First-principles data

compound, space group, system, method, remark, result
diamond cubic Si, Fd3̄m, "platinum–antimony complex (Pt_Si–Sb_Si), global-minimum configuration found for each charge state", HSE06, the spin is unsure, "CTL (+1/0) referenced to the valence band edge, cell volume changed hydrostatically by -1.5% 0.582 eV; CTL (+1/0) referenced to the valence band edge, cell volume changed hydrostatically by +1.5% 0.573 eV; charge transition level ε(+1/0) relative to the VBM at -2% biaxial strain in the (001) plane, most favorable defect orientation 0.476 eV; charge transition level ε(+1/0) relative to the VBM at +2% biaxial strain in the (001) plane, most favorable defect orientation 0.315 eV; ε(+1/0) − E_VBM for the lowest-energy orientation under [110] uniaxial stress at -1% strain 0.475 eV; ε(+1/0) − E_VBM for the lowest-energy orientation under [110] uniaxial stress at +1% strain 0.553 eV"
wurtzite AlN, P6₃mc, "beryllium–germanium complex (Be_Al–Ge_Al), global-minimum configuration found for each charge state", HSE06, the pair may not be bound; its two charges lie on unlike sites or axes; not checked against measurements, "CTL (0/-2) referenced to the valence band edge, cell volume changed hydrostatically by -1.5% 5.329 eV; CTL (0/-2) referenced to the valence band edge, cell volume changed hydrostatically by +1.5% 5.142 eV; Fermi level above EV at which the stable charge state changes between 0 and -2, with -2% biaxial strain in the (001) plane 5.455 eV; Fermi level above EV at which the stable charge state changes between 0 and -2, with +2% biaxial strain in the (001) plane 4.972 eV; ε(0/-2) − E_VBM for the lowest-energy orientation under [100] uniaxial stress at -1% strain 5.282 eV; ε(0/-2) − E_VBM for the lowest-energy orientation under [100] uniaxial stress at +1% strain 5.188 eV"
zircon (ZrSiO₄), -, "yttrium–vacancy complex (Y_Zr–V_O), global-minimum configuration found for each charge state", HSE06, not checked against measurements, "CTL (+1/-1) referenced to the valence band edge, cell volume changed hydrostatically by -1.5% 3.629 eV; CTL (+1/-1) referenced to the valence band edge, cell volume changed hydrostatically by +1.5% 3.702 eV; Fermi level above EV at which the stable charge state changes between +1 and -1, with -2% biaxial strain in the (001) plane 3.633 eV; Fermi level above EV at which the stable charge state changes between +1 and -1, with +2% biaxial strain in the (001) plane 3.682 eV; ε(+1/-1) − E_VBM for the lowest-energy orientation under [100] uniaxial stress at -1% strain 3.677 eV; ε(+1/-1) − E_VBM for the lowest-energy orientation under [100] uniaxial stress at +1% strain 3.697 eV"
monoclinic HfO2, P21/c, "Sc on Hf's site next to Si on Hf's site, in its lowest form at each charge", HSE06, the supercell may bias an open shell's anisotropy; not checked against measurements, "CTL (-1/-2) referenced to the valence band edge, cell volume changed hydrostatically by -1.5% 4.933 eV; CTL (-1/-2) referenced to the valence band edge, cell volume changed hydrostatically by +1.5% 4.764 eV; Fermi level above EV at which the stable charge state changes between -1 and -2, with -2% biaxial strain in the (001) plane 5.157 eV; Fermi level above EV at which the stable charge state changes between -1 and -2, with +2% biaxial strain in the (001) plane 4.637 eV; Fermi level above EV at which the stable charge state changes between -1 and -2, at -1% strain under uniaxial stress along [100] 4.875 eV; Fermi level above EV at which the stable charge state changes between -1 and -2, at +1% strain under uniaxial stress along [100] 4.808 eV"
ZrHfO₄, Pc, "gallium–yttrium complex (Ga_Hf–Y_Zr), chemically ordered alloy, most stable configuration at every charge state", HSE06, the pair may not be bound; its two charges lie on unlike sites or axes; not checked against measurements, "CTL (0/-2) referenced to the valence band edge, cell volume changed hydrostatically by -1.5% 1.370 eV; CTL (0/-2) referenced to the valence band edge, cell volume changed hydrostatically by +1.5% 1.406 eV; Fermi level above EV at which the stable charge state changes between 0 and -2, with -2% biaxial strain in the (001) plane 1.345 eV; Fermi level above EV at which the stable charge state changes between 0 and -2, with +2% biaxial strain in the (001) plane 1.399 eV; Fermi level above EV at which the stable charge state changes between 0 and -2, at -1% strain under uniaxial stress along [100] 1.391 eV; Fermi level above EV at which the stable charge state changes between 0 and -2, at +1% strain under uniaxial stress along [100] 1.381 eV"